Calculated properties

Task: estimate the r2SCAN energies of spin-polarised determinants result for ClV⁺ in 3C-SiC with back C at (−2, −1.6, 0)% strain.
Answer: singlet energy relative to the triplet 0.071 eV

Q: What does r2SCAN broken-symmetry total energies give for the NV⁻ defect with one side germanium atom in cubic SiC strained by (−2, −2, 0)% and containing 2.4% carbon-13 and 2% silicon-29?
A: The singlet energy relative to the triplet is 0.20 eV.

Q: What does r2SCAN energies of spin-polarised determinants give for the NV⁻ center in diamond with Ge at the cap site under (−2, −0.5, −0.5)% strain?
A: The singlet energy relative to the triplet is 0.17 eV.